[r2SCAN meta-GGA] ScYS2 [R-3m]: 300 K resistivity of 8-nm-wide square nanowires from r2SCAN, corrected for spin-orbit interaction where applicable = 42.6 μΩ-cm, r2SCAN Drude scattering time τ of electrons at 300 K, including any SOC correction = 4.0 fs, r2SCAN Ziman electron-phonon resistivity at 77 K, SOC-corrected where applicable = 5.26 μΩ-cm, plasma frequency ωp (r²SCAN, with any spin-orbit correction) = 6.28 eV, phonon-limited TCR at 300 K (r2SCAN, including any SOC correction) = 0.358 % per K, resistivity anisotropy ρ_max/ρ_min = 1.06
[r2SCAN meta-GGA] Rh2NiYSi2 [Imma]: 300 K resistivity of 8-nm-wide square nanowires from r2SCAN, corrected for spin-orbit interaction where applicable = 42.2 μΩ-cm, r2SCAN Drude scattering time τ of electrons at 300 K, including any SOC correction = 25.7 fs, r2SCAN Ziman electron-phonon resistivity at 77 K, SOC-corrected where applicable = 2.87 μΩ-cm, plasma frequency ωp (r²SCAN, with any spin-orbit correction) = 3.00 eV, phonon-limited TCR at 300 K (r2SCAN, including any SOC correction) = 0.381 % per K, maximum-to-minimum directional resistivity ratio from r2SCAN with any spin-orbit coupling correction = 1.13
[r2SCAN meta-GGA] Pd3Se4 [R-3m]: 300 K resistivity of 8-nm-wide square nanowires from r2SCAN, corrected for spin-orbit interaction where applicable = 33.9 μΩ-cm, Drude scattering time τ at 300 K = 11.4 fs, r2SCAN Ziman electron-phonon resistivity at 77 K, SOC-corrected where applicable = 4.37 μΩ-cm, plasma energy ħω_p (r2SCAN) = 4.30 eV, phonon-limited TCR at 300 K (r2SCAN, including any SOC correction) = 0.352 % per K, maximum-to-minimum directional resistivity ratio from r2SCAN with any spin-orbit coupling correction = 2.65
[r2SCAN meta-GGA] V2La3N6 [I4/mmm]: 300 K resistivity of 8-nm-wide square nanowires from r2SCAN, corrected for spin-orbit interaction where applicable = 64.9 μΩ-cm, r2SCAN Drude scattering time τ of electrons at 300 K, including any SOC correction = 9.8 fs, r2SCAN Ziman electron-phonon resistivity at 77 K, SOC-corrected where applicable = 6.41 μΩ-cm, plasma frequency ωp (r²SCAN, with any spin-orbit correction) = 2.60 eV, relative temperature coefficient of the electron-phonon resistivity, d(ln ρ)/dT, at 300 K = 0.439 % per K, maximum-to-minimum directional resistivity ratio from r2SCAN with any spin-orbit coupling correction = 19.47
[r2SCAN meta-GGA] AlV2C MAX phase [P6_3/mmc]: 300 K resistivity of 8-nm-wide square nanowires from r2SCAN, corrected for spin-orbit interaction where applicable = 22.0 μΩ-cm, r2SCAN Drude scattering time τ of electrons at 300 K, including any SOC correction = 15.6 fs, r2SCAN Ziman electron-phonon resistivity at 77 K, SOC-corrected where applicable = 1.08 μΩ-cm, plasma frequency ωp (r²SCAN, with any spin-orbit correction) = 4.11 eV, phonon-limited TCR at 300 K (r2SCAN, including any SOC correction) = 0.458 % per K, resistivity anisotropy ρ_max/ρ_min = 4.44
[r2SCAN meta-GGA] LaYPd4 [Cmcm]: 300 K resistivity of 8-nm-wide square nanowires from r2SCAN, corrected for spin-orbit interaction where applicable = 37.8 μΩ-cm, r2SCAN Drude scattering time τ of electrons at 300 K, including any SOC correction = 27.7 fs, r2SCAN Ziman electron-phonon resistivity at 77 K, SOC-corrected where applicable = 4.00 μΩ-cm, plasma frequency ωp (r²SCAN, with any spin-orbit correction) = 2.94 eV, relative temperature coefficient of the electron-phonon resistivity, d(ln ρ)/dT, at 300 K = 0.348 % per K, maximum-to-minimum directional resistivity ratio from r2SCAN with any spin-orbit coupling correction = 1.61
[r2SCAN meta-GGA] CoCuAl3 [P3m1], spin-orbit: if heavy: 300 K resistivity of 8-nm-wide square nanowires from r2SCAN, corrected for spin-orbit interaction where applicable = 20.0 μΩ-cm
[r2SCAN meta-GGA] Ti2Ge3Si [Pmma]: 300 K resistivity of 8-nm-wide square nanowires from r2SCAN, corrected for spin-orbit interaction where applicable = 36.9 μΩ-cm, r2SCAN Drude scattering time τ of electrons at 300 K, including any SOC correction = 23.4 fs, r2SCAN Ziman electron-phonon resistivity at 77 K, SOC-corrected where applicable = 2.20 μΩ-cm, plasma frequency ωp (r²SCAN, with any spin-orbit correction) = 2.98 eV, phonon-limited TCR at 300 K (r2SCAN, including any SOC correction) = 0.399 % per K, resistivity anisotropy ρ_max/ρ_min = 3.44
[r2SCAN meta-GGA] Cu7Ni [Fm-3m]: 300 K resistivity of 8-nm-wide square nanowires from r2SCAN, corrected for spin-orbit interaction where applicable = 15.5 μΩ-cm, Drude scattering time τ at 300 K = 44.9 fs, r2SCAN Ziman electron-phonon resistivity at 77 K, SOC-corrected where applicable = 0.37 μΩ-cm, plasma energy ħω_p (r2SCAN) = 6.26 eV, phonon-limited TCR at 300 K (r2SCAN, including any SOC correction) = 0.371 % per K, maximum-to-minimum directional resistivity ratio from r2SCAN with any spin-orbit coupling correction = 1.00
[r2SCAN meta-GGA] Zr5N6 [C2/m]: 300 K resistivity of 8-nm-wide square nanowires from r2SCAN, corrected for spin-orbit interaction where applicable = 55.6 μΩ-cm, r2SCAN Drude scattering time τ of electrons at 300 K, including any SOC correction = 5.6 fs, electron-phonon resistivity at 77 K in the Ziman approximation = 3.62 μΩ-cm, plasma frequency ωp (r²SCAN, with any spin-orbit correction) = 4.53 eV, phonon-limited TCR at 300 K (r2SCAN, including any SOC correction) = 0.442 % per K, maximum-to-minimum directional resistivity ratio from r2SCAN with any spin-orbit coupling correction = 1.32
[r2SCAN meta-GGA] Sc5Se6 [C2/m]: 300 K resistivity of 8-nm-wide square nanowires from r2SCAN, corrected for spin-orbit interaction where applicable = 51.2 μΩ-cm, r2SCAN Drude scattering time τ of electrons at 300 K, including any SOC correction = 8.8 fs, r2SCAN Ziman electron-phonon resistivity at 77 K, SOC-corrected where applicable = 5.12 μΩ-cm, plasma frequency ωp (r²SCAN, with any spin-orbit correction) = 3.90 eV, phonon-limited TCR at 300 K (r2SCAN, including any SOC correction) = 0.367 % per K, maximum-to-minimum directional resistivity ratio from r2SCAN with any spin-orbit coupling correction = 1.44
[r2SCAN meta-GGA] TiGe [Pnma]: 300 K resistivity of 8-nm-wide square nanowires from r2SCAN, corrected for spin-orbit interaction where applicable = 72.0 μΩ-cm, r2SCAN Drude scattering time τ of electrons at 300 K, including any SOC correction = 42.3 fs, r2SCAN Ziman electron-phonon resistivity at 77 K, SOC-corrected where applicable = 3.40 μΩ-cm, plasma frequency ωp (r²SCAN, with any spin-orbit correction) = 1.96 eV, relative temperature coefficient of the electron-phonon resistivity, d(ln ρ)/dT, at 300 K = 0.386 % per K, maximum-to-minimum directional resistivity ratio from r2SCAN with any spin-orbit coupling correction = 1.11
[r2SCAN meta-GGA] Ti3ON [Imm2], spin-orbit: if heavy: 300 K resistivity of 8-nm-wide square nanowires from r2SCAN, corrected for spin-orbit interaction where applicable = 33.8 μΩ-cm
[r2SCAN meta-GGA] Ni4SmAs2 [P4_2/mnm]: 300 K resistivity of 8-nm-wide square nanowires from r2SCAN, corrected for spin-orbit interaction where applicable = 37.9 μΩ-cm, r2SCAN Drude scattering time τ of electrons at 300 K, including any SOC correction = 14.2 fs, r2SCAN Ziman electron-phonon resistivity at 77 K, SOC-corrected where applicable = 6.83 μΩ-cm, plasma frequency ωp (r²SCAN, with any spin-orbit correction) = 2.76 eV, phonon-limited TCR at 300 K (r2SCAN, including any SOC correction) = 0.363 % per K, resistivity anisotropy ρ_max/ρ_min = 2.11
[r2SCAN meta-GGA] MoB3 [R-3m]: 300 K resistivity of 8-nm-wide square nanowires from r2SCAN, corrected for spin-orbit interaction where applicable = 54.5 μΩ-cm, r2SCAN Drude scattering time τ of electrons at 300 K, including any SOC correction = 27.4 fs, r2SCAN Ziman electron-phonon resistivity at 77 K, SOC-corrected where applicable = 0.97 μΩ-cm, plasma frequency ωp (r²SCAN, with any spin-orbit correction) = 3.00 eV, phonon-limited TCR at 300 K (r2SCAN, including any SOC correction) = 0.539 % per K, maximum-to-minimum directional resistivity ratio from r2SCAN with any spin-orbit coupling correction = 1.04
[r2SCAN meta-GGA] ZnCaSr [Pnma], spin-orbit: if heavy: 300 K resistivity of 8-nm-wide square nanowires from r2SCAN, corrected for spin-orbit interaction where applicable = 46.3 μΩ-cm
[r2SCAN meta-GGA] Ru2HoSiC [Cmcm]: 300 K resistivity of 8-nm-wide square nanowires from r2SCAN, corrected for spin-orbit interaction where applicable = 43.9 μΩ-cm, r2SCAN Drude scattering time τ of electrons at 300 K, including any SOC correction = 10.8 fs, r2SCAN Ziman electron-phonon resistivity at 77 K, SOC-corrected where applicable = 4.94 μΩ-cm, plasma energy ħω_p (r2SCAN) = 3.46 eV, phonon-limited TCR at 300 K (r2SCAN, including any SOC correction) = 0.394 % per K, maximum-to-minimum directional resistivity ratio from r2SCAN with any spin-orbit coupling correction = 1.65
[r2SCAN meta-GGA] InCu8 [I4/mmm]: 300 K resistivity of 8-nm-wide square nanowires from r2SCAN, corrected for spin-orbit interaction where applicable = 11.1 μΩ-cm, r2SCAN Drude scattering time τ of electrons at 300 K, including any SOC correction = 20.2 fs, r2SCAN Ziman electron-phonon resistivity at 77 K, SOC-corrected where applicable = 0.59 μΩ-cm, plasma frequency ωp (r²SCAN, with any spin-orbit correction) = 8.45 eV, phonon-limited TCR at 300 K (r2SCAN, including any SOC correction) = 0.354 % per K, resistivity anisotropy ρ_max/ρ_min = 1.10
[r2SCAN meta-GGA] Ti2BN [Cmcm]: 300 K resistivity of 8-nm-wide square nanowires from r2SCAN, corrected for spin-orbit interaction where applicable = 37.7 μΩ-cm, r2SCAN Drude scattering time τ of electrons at 300 K, including any SOC correction = 12.1 fs, r2SCAN Ziman electron-phonon resistivity at 77 K, SOC-corrected where applicable = 1.93 μΩ-cm, plasma frequency ωp (r²SCAN, with any spin-orbit correction) = 3.77 eV, phonon-limited TCR at 300 K (r2SCAN, including any SOC correction) = 0.453 % per K, maximum-to-minimum directional resistivity ratio from r2SCAN with any spin-orbit coupling correction = 1.38
[r2SCAN meta-GGA] Mg6Ni16Ge7 [Fm-3m]: 300 K resistivity of 8-nm-wide square nanowires from r2SCAN, corrected for spin-orbit interaction where applicable = 86.2 μΩ-cm, r2SCAN Drude scattering time τ of electrons at 300 K, including any SOC correction = 13.2 fs, r2SCAN Ziman electron-phonon resistivity at 77 K, SOC-corrected where applicable = 8.93 μΩ-cm, plasma frequency ωp (r²SCAN, with any spin-orbit correction) = 2.42 eV, relative temperature coefficient of the electron-phonon resistivity, d(ln ρ)/dT, at 300 K = 0.368 % per K, maximum-to-minimum directional resistivity ratio from r2SCAN with any spin-orbit coupling correction = 1.00
[r2SCAN meta-GGA] Zr4GeN2 [Cmcm]: 300 K resistivity of 8-nm-wide square nanowires from r2SCAN, corrected for spin-orbit interaction where applicable = 49.2 μΩ-cm, r2SCAN Drude scattering time τ of electrons at 300 K, including any SOC correction = 9.3 fs, r2SCAN Ziman electron-phonon resistivity at 77 K, SOC-corrected where applicable = 6.52 μΩ-cm, plasma frequency ωp (r²SCAN, with any spin-orbit correction) = 3.02 eV, phonon-limited TCR at 300 K (r2SCAN, including any SOC correction) = 0.404 % per K, resistivity anisotropy ρ_max/ρ_min = 2.54
[r2SCAN meta-GGA] In2Pd8As [P4/mmm]: 300 K resistivity of 8-nm-wide square nanowires from r2SCAN, corrected for spin-orbit interaction where applicable = 33.9 μΩ-cm, r2SCAN Drude scattering time τ of electrons at 300 K, including any SOC correction = 26.7 fs, r2SCAN Ziman electron-phonon resistivity at 77 K, SOC-corrected where applicable = 2.24 μΩ-cm, plasma frequency ωp (r²SCAN, with any spin-orbit correction) = 3.91 eV, phonon-limited TCR at 300 K (r2SCAN, including any SOC correction) = 0.351 % per K, maximum-to-minimum directional resistivity ratio from r2SCAN with any spin-orbit coupling correction = 1.60
[r2SCAN meta-GGA] PdTi2C [P6_3/mmc]: 300 K resistivity of 8-nm-wide square nanowires from r2SCAN, corrected for spin-orbit interaction where applicable = 49.1 μΩ-cm, r2SCAN Drude scattering time τ of electrons at 300 K, including any SOC correction = 8.1 fs, r2SCAN Ziman electron-phonon resistivity at 77 K, SOC-corrected where applicable = 5.38 μΩ-cm, plasma frequency ωp (r²SCAN, with any spin-orbit correction) = 3.92 eV, phonon-limited TCR at 300 K (r2SCAN, including any SOC correction) = 0.395 % per K, maximum-to-minimum directional resistivity ratio from r2SCAN with any spin-orbit coupling correction = 1.00
[r2SCAN meta-GGA] In3Se2 [R-3m]: 300 K resistivity of 8-nm-wide square nanowires from r2SCAN, corrected for spin-orbit interaction where applicable = 71.4 μΩ-cm, r2SCAN Drude scattering time τ of electrons at 300 K, including any SOC correction = 8.8 fs, r2SCAN Ziman electron-phonon resistivity at 77 K, SOC-corrected where applicable = 8.97 μΩ-cm, plasma energy ħω_p (r2SCAN) = 3.62 eV, phonon-limited TCR at 300 K (r2SCAN, including any SOC correction) = 0.343 % per K, maximum-to-minimum directional resistivity ratio from r2SCAN with any spin-orbit coupling correction = 1.08